a 6-atom W cluster on TiN(111), with a full layer of O in the places of the next N, lowest form found, unreacted with the surface by PBEsol (remark: the same calculation in r2SCAN+rVV10 missed its lab check; an idealized termination) -> −E_form per atom of the adsorbed cluster, relative to isolated adatoms (positive = stable) 1.13 eV, energy per metal atom referenced to the bulk phase of the metal 2.97 eV, binding energy per atom relative to free atoms (positive = bound) 6.18 eV
Al_5 on clean Si(100)-p(2×2) with buckled dimers, lowest form found, unreacted with the surface by PBEsol (remark: the same calculation in r2SCAN+rVV10 missed its lab check; the flat form isn't level) -> −E_form per atom of the adsorbed cluster, relative to isolated adatoms (positive = stable) 0.48 eV, energy required to detach a single atom from the cluster onto the bare surface as an isolated adatom 1.20 eV, energy per metal atom referenced to the bulk phase of the metal -0.03 eV, binding energy per atom relative to free atoms (positive = bound) 3.84 eV, fragmentation energy into adsorbed clusters of 3 and 2 atoms 0.23 eV
Sn_5 on the (101) face of α-cristobalite SiO2, single silanol number 4.9 OH/nm², lowest form found, unreacted with the surface by rev-vdW-DF2 (remark: the same calculation in r2SCAN+rVV10 missed its lab check) -> −E_form per atom of the adsorbed cluster, relative to isolated adatoms (positive = stable) 1.89 eV, energy required to detach a single atom from the cluster onto the bare surface as an isolated adatom 2.35 eV, fragmentation energy into adsorbed clusters of 3 and 2 atoms 3.58 eV